Computed values

| Formula | Symmetry | System | Method | Remark | Result |
|---|---|---|---|---|---|
| rhombohedral Ca<sub>2</sub>BaAs<sub>2</sub>O<sub>8</sub> | R-3 | V<sub>Ca</sub><sup>0</sup>, calculated in a cell of 26 atoms | PBEsol | - | net spin moment of the cell 1.997 μB; largest spin moment on one atom 0.249 μB |
| monoclinic TiCrAgS<sub>4</sub> | P2 | V<sub>S</sub><sup>0</sup> (next to 2 Ag, 1 Cr and 2 Ti), calculated in a cell of 28 atoms | GAM | - | net spin moment of the cell 12 μB; largest spin moment on one atom 3.260 μB |
| cubic Cr<sub>2</sub>MgTe<sub>4</sub> | Fd-3m | Mg<sub>Cr</sub><sup>0</sup>, calculated in a cell of 28 atoms | PBEsol | doubtful: the moment doesn't fit the electron count, so bands are partly filled on this k-mesh | net spin moment of the cell 20.34 μB; largest spin moment on one atom 3.079 μB |
| monoclinic Al<sub>7</sub>GaN<sub>4</sub>P<sub>4</sub> | Cm | V<sub>P</sub><sup>0</sup> (site 4 of 4), calculated in a cell of 48 atoms | PBEsol | doubtful: the moment doesn't fit the electron count, so bands are partly filled on this k-mesh | net spin moment of the cell 0.756 μB; largest spin moment on one atom 0.082 μB |
| monoclinic Li<sub>3</sub>Cs<sub>2</sub>At<sub>5</sub> | C2/m | Pb<sub>Li</sub> (6-fold site), sublattice concentration 1/9 | PBEsol | - | net spin moment of the cell 1 μB; largest spin moment on one atom 0.408 μB |
| orthorhombic CrLaS<sub>3</sub> | Pnma | P<sub>S</sub> (next to 2 Cr), sublattice concentration 1/24 | WC | - | net spin moment of the cell 23 μB; largest spin moment on one atom 2.872 μB |
| trigonal Al<sub>9</sub>CoMoNb | P312 | Nb<sub>Al</sub><sup>0</sup> (site 1 of 4), calculated in a cell of 36 atoms | HSE06 | doubtful | net spin moment of the cell 7.542 μB |
| orthorhombic Al<sub>7</sub>GaN<sub>8</sub> | Fmm2 | V<sub>Al</sub><sup>0</sup> (site 2 of 4), calculated in a cell of 48 atoms | TASK | doubtful: the moment doesn't fit the electron count, so bands are partly filled on this k-mesh | net spin moment of the cell 2.778 μB; largest spin moment on one atom 0.380 μB |
| In3GaAl2P6 | Pm | neutral Al vacancy (site 2 of 2), 24-atom cell | LDA | - | net spin moment of the cell 1.08 μB; largest spin moment on one atom 0.437 μB |
| Cr3AgO8 | P-1 | Mn substituting for Cr (6-fold site), 1 in 9 | r2SCAN | - | net spin moment of the cell 10 μB; largest spin moment on one atom 3.338 μB |
| orthorhombic InZn<sub>2</sub>PN<sub>4</sub> | Pmn2<sub>1</sub> | Zr<sub>In</sub>, sublattice concentration 1/4 | SOGGA | doubtful: the moment doesn't fit the electron count, so bands are partly filled on this k-mesh | net spin moment of the cell 0.529 μB; largest spin moment on one atom 0.306 μB |
| monoclinic Ti<sub>5</sub>BaO<sub>11</sub> | P2<sub>1</sub>/c | V<sub>Ba</sub><sup>0</sup>, calculated in a cell of 68 atoms | r2SCAN | doubtful | net spin moment of the cell 2 μB |
| rock-salt CaO | - | Ir<sub>Ca</sub>, sublattice concentration 1/16 | TASK | - | net spin moment of the cell 1.001 μB; largest spin moment on one atom 0.815 μB |
| β-Si<sub>3</sub>N<sub>4</sub> | - | Sb<sub>Si</sub>, sublattice concentration 1/12 | AM05 | doubtful | net spin moment of the cell 0.500 μB; largest spin moment on one atom 0.071 μB |
| orthorhombic BeRbCl<sub>3</sub> | Cmc2<sub>1</sub> | F<sub>i</sub><sup>0</sup>, calculated in a cell of 30 atoms | rMGGAC | - | net spin moment of the cell 0.998 μB; largest spin moment on one atom 0.413 μB |
| rutile GeO2 | P42/mnm | W substituting for Ge, 1 in 16 | HLE16 | - | net spin moment of the cell 1.925 μB; largest spin moment on one atom 1.760 μB |
| monoclinic NbLaBa<sub>2</sub>O<sub>6</sub> | P2<sub>1</sub>/c | V<sub>Ba</sub><sup>0</sup>, calculated in a cell of 40 atoms | r2SCAN+rVV10 | doubtful | net spin moment of the cell 2 μB |
| trigonal RhLi<sub>2</sub>O<sub>2</sub>F | P-3m1 | V<sub>F</sub><sup>0</sup>, calculated in a cell of 54 atoms | GAM | - | net spin moment of the cell 1 μB; largest spin moment on one atom 0.093 μB |
| hexagonal Sr<sub>2</sub>H<sub>3</sub>NO<sub>6</sub> | P-62m | K<sub>Sr</sub>, sublattice concentration 1/4 | r2SCAN+D4 | - | net spin moment of the cell 1 μB; largest spin moment on one atom 0.070 μB |
| InAl2BP4 | R3m | neutral B vacancy, 32-atom cell | r2SCAN+D3(BJ)-ATM | doubtful: the moment doesn't fit the electron count, so bands are partly filled on this k-mesh | net spin moment of the cell 1.176 μB; largest spin moment on one atom 0.186 μB |
| rock-salt PuS | - | Se<sub>S</sub>, sublattice concentration 1/16 | HSE06 | - | net spin moment of the cell 88.69 μB; largest spin moment on one atom 4.997 μB |
| Cs2ZnPo2 | C2/c | aluminum on the zinc site, substitution level 1/6 | optB88-vdW | doubtful: the moment doesn't fit the electron count, so bands are partly filled on this k-mesh | net spin moment of the cell 0.777 μB; largest spin moment on one atom 0.192 μB |
| monoclinic ZrS<sub>3</sub> | P2<sub>1</sub>/m | Al<sub>S</sub> (site 2 of 3), sublattice concentration 1/36 | DD-RSH-CAM | doubtful | net spin moment of the cell 1 μB |
| tetragonal MnBaPF | P4/nmm | P<sub>i</sub><sup>0</sup>, calculated in a cell of 32 atoms | SOGGA11 | doubtful | net spin moment of the cell 9.978 μB |
| monoclinic Zn<sub>2</sub>CdS<sub>3</sub> | Cm | V<sub>Zn</sub><sup>0</sup> (site 4 of 4), calculated in a cell of 36 atoms | r2SCAN+D3(BJ) | doubtful: the moment doesn't fit the electron count, so bands are partly filled on this k-mesh | net spin moment of the cell 0.775 μB; largest spin moment on one atom 0.135 μB |
| triclinic MgP<sub>4</sub> | P-1 | Pb<sub>P</sub> (4-fold site), sublattice concentration 1/24 | r2SCAN+rVV10 | - | net spin moment of the cell 0.999 μB; largest spin moment on one atom 0.180 μB |
| rhombohedral NiCo<sub>3</sub>BaO<sub>8</sub> | R-3m | Cu<sub>Ni</sub>, sublattice concentration 1/4 | PBEsol | - | net spin moment of the cell 7 μB; largest spin moment on one atom 0.849 μB |
| tetragonal In<sub>4</sub>NAs<sub>3</sub> | P-4m2 | V<sub>In</sub><sup>0</sup> (next to 4 As), calculated in a cell of 32 atoms | r2SCAN+rVV10 | doubtful | net spin moment of the cell 0.108 μB; largest spin moment on one atom 0.013 μB |
| triclinic AuNaI<sub>4</sub>O<sub>12</sub> | P1 | Si<sub>I</sub> (site 2 of 4), sublattice concentration 1/8 | r2SCAN | - | net spin moment of the cell 1 μB; largest spin moment on one atom 0.238 μB |
| NaCaClBr2 | Cmcm | Te substituting for Br, 1 in 12 | WC | - | net spin moment of the cell 1 μB; largest spin moment on one atom 0.740 μB |
| rhombohedral Zn<sub>5</sub>MgS<sub>5</sub>Se | R3m | P<sub>S</sub> (site 4 of 5), sublattice concentration 1/20 | PBEsol | doubtful: the moment doesn't fit the electron count, so bands are partly filled on this k-mesh | net spin moment of the cell 0.777 μB; largest spin moment on one atom 0.308 μB |
| cubic KF | Pm-3m | S<sub>F</sub>, sublattice concentration 1/16 | mBJ | - | net spin moment of the cell 1 μB; largest spin moment on one atom 0.703 μB |